Calculated properties

Q: What does HSE06 ΔSCF on r²SCAN+rVV10 geometries give for a C atom (in a molecule with no bond to the surface; bonded to 3 H and C) of intact adsorbed (1,3-cyclohexadiene)(methylcyclopentadienyl)iridium on (101)-oriented α-cristobalite SiO₂ with a single-silanol surface concentration of 4.9 × 10¹⁴ cm⁻² (θ = 0.61 nm⁻²) (remark: its lab check passed, but had no case like this)?
A: The C 1s binding energy (referenced to the vacuum level of the adsorbate-free surface, calibrated to one measured line) is 290.33 eV.

Task: estimate the HSE06 on r²SCAN geometries result for 4H-SiC:Ti (P63mc, [Ti] = 3.0×10²¹ cm⁻³, 6.25% of C sites) (periodic neutral impurity centers of C1h symmetry, pseudo-cubic site with a first shell of 4 Si, pristine r2SCAN lattice vectors, non-SOC calculation) (remark: not checked against measurements; the structure may be peculiar to so small a cell).
Answer: theoretical mean energy of the lowest Ti d level in the gap (above the valence band edge) 0.920 eV, theoretical bottom of the lowest Ti d level in the gap (above the valence band edge) 0.69 eV, theoretical top of the lowest Ti d level in the gap (above the valence band edge) 1.20 eV, filling of the lowest Ti d level in the gap 100 % and share on Ti of the lowest Ti d level in the gap 37 %

Task: estimate the HSE06-D3//r²SCAN+rVV10 result for MgCp2 adsorbed on fluorinated rutile TiO2(110), with 5.2 terminal F and 5.2 bridging F per nm² (coverage 0.87 per nm², intact) (remark: not checked against measurements; partly dissociated, with a bond stretched by over 18%; the gap nearly closes, so it's sensitive to the cell and method; depends on the slab's thickness; the surface is metastable, as it has a lower form).
Answer: energy of adsorption, negative when adsorption is favorable -1.57 eV

Q: What does r²SCAN give for polar orthorhombic (Pca21) HfO₂ with Al on 6.25% of the cation sites and Ta on 6.25% of the cation sites ((001)-oriented film at -2% epitaxial strain, biaxial, one Hf₂₈Al₂Ta₂O₆₄ special quasirandom structure, uniform switching through the t-phase) (remark: not checked against measurements)?
A: The ferroelectric switching energy barrier is 71.4 meV per formula unit, the energy of the switched state relative to the initial state, with the dopant sites unchanged is 2.0 meV per formula unit and the Ps along c (ΔP/2) is 54.8 μC/cm2.

Task: estimate the r²SCAN ΔSCF on r²SCAN+rVV10 geometries result for a C atom (in CH3; bonded to 3 H, and to Ir of the surface) of the adsorbed product of the step AlMe2(OiPr) → AlMe(OiPr)* + Me* on clean (111) surface of iridium (θ = 0.98 nm⁻²) (remark: its lab check passed, but had no case like this; the product may have lower forms).
Answer: C 1s core-level binding energy (CLBE, Fermi-level reference, aligned to one measured peak) 282.70 eV

Task: estimate the HISS result for V_O near the a-La₂O₃/a-SiO₂ interface (site in the amorphous La₂O₃ film, 2.2 Å off interface 2, CN = 4 (La)) (remark: one site in one model; the glass itself may hold the carrier; a nearby site is lower; a lower state of another sort isn't counted; the same calculation in HSE06 missed its lab check).
Answer: ε(+1/0) − E_VBM, a-La₂O₃ 4.43 eV

Q: What does r²SCAN give for Mg/Si co-substituted AlN in the layered hexagonal phase, kept flat, with cation-site fractions of 8.33% and 8.33%, respectively (wz (0001) in-plane lattice, ε∥ = 0%, 1 SQS, Al₄₀Mg₄Si₄N₄₈) (remark: not checked against measurements)?
A: The cell parameter a is 3.113 Å and the c-axis length is 4.422 Å.

Task: estimate the HSE06 result for a Si vacancy near the interface of Al2O3 on Si(001) (1.8 Å into the Si from interface 2, the lower (001) face of Si against Al2O3, at a site bonded to 4 Si) (remark: one site in one model; the defect moves or rebonds away from this site; includes a wider rearrangement of the stack; not converged with the cell's size; this method missed its lab check).
Answer: effective correlation energy U_eff at charge state +1 -1.25 eV